Calculated properties

formula; space group; case; method; remark; result
Y₄AsTe₃; Cmmm, #65; -; r2SCAN+SOC; -; density of electronic states g(E) within roughly 0.4 eV on either side of the Fermi level 0.434 states/eV per atom
Sr₄Sb₂N(100) surface; I4/mmm, #139; 12.6 Å thin film; r2SCAN+SOC; doubtful: it includes the strain energy of another functional's geometry; surface energy γ 0.7 J m-2
NbTiHf₂N₄(100) surface; I4̄m2, #119; 8.8 Å thin film; HSE06 hybrid DFT; -; computed band gap Eg 0.0 eV
NbZr₃C₂N₂; P6̄m2, #187; -; PET-OMat-S (machine-learned potential); without LO-TO splitting; highest optical phonon frequency at Γ 667 cm-1